Simulation summary

## Sb31Sc32Si (Im-3m)
DFT (PBEsol) results
average volume per atom: 22.7 Å³/atom

## barium gallate (P21)
r2SCAN meta-GGA results
average volume per atom: 15.8 Å³/atom